At the r²SCAN+D3(BJ)-ATM level, the (001) surface plane of In5ZnMg4 [P-1] (13.5 Å film) shows a surface energy per unit area of 0.75 J/m².
According to GAM, the (11-20) surface plane of ZnKP [P63/mmc] (8.1 Å film) (remark: doubtful: it includes the strain energy of another functional's geometry) has a surface energy per unit area of 0.42 J/m².
According to DFT (r2SCAN), the (10-10) surface plane of ZnMg5 [R32] (6.2 Å film) has a surface energy per unit area of 0.78 J/m².
According to MACE-MPA-0 (machine-learned potential), the (010) surface of Al2Ge2O7 [P21/c] (9.6 Å film) has a surface energy per unit area of 1.01 J/m².
According to DFT-PBEsol, the (100) surface plane of Cd5SSe4 [I-4] (4.8 Å film) has a surface energy per unit area of 0.53 J/m².
At the DFT (r2SCAN) level, the (0001) surface plane of In3Zr3Sc [P63/m] (12.2 Å film) shows a surface energy per unit area of 1.22 J/m².
At the hybrid DFT (HSE06) level, the (100) surface plane of Mo8W2Nb [C2/m] (11.2 Å film) (remark: doubtful: it includes the strain energy of another functional's geometry) shows a surface energy per unit area of 3.87 J/m².
According to DFT (LDA), the (11-20) surface of SrIn2SnO6 [R-3] (11.1 Å film) (remark: doubtful: it includes the strain energy of another functional's geometry) has a surface energy per unit area of 1.28 J/m².
According to DFT (r2SCAN), the (100) surface of BiMnO3 [Pnma] (8.4 Å film) has a surface energy per unit area of 0.68 J/m².
According to DFT-PBEsol, the (110) surface plane of Au4MnHf [P4/mmm] (9.8 Å film) has a surface energy per unit area of 1.30 J/m².
At the DFT-PBEsol level, the (001) surface plane of Pt5Rh2 [C2/m] (18.2 Å film) shows a surface energy per unit area of 2.46 J/m².
According to PET-MAD-S 1.6 (machine-learned potential), the (110) surface plane of AgNa2Cl3 [I4/mmm] (11.1 Å film) has a surface energy per unit area of 0.20 J/m².